First-principles data

With optB88-vdW//rev-vdW-DF2, we obtain for the reaction RuCp2* → Ru(Cp)* + (Cp)* on Ru(0001) (remark: the same calculation in rev-vdW-DF2 missed its lab check; the saddle is mainly another motion than the bond's breaking) a reaction barrier measured from the adsorbed reactant of 1.21 eV and an apparent activation energy relative to the gas-phase reactant of 0.12 eV.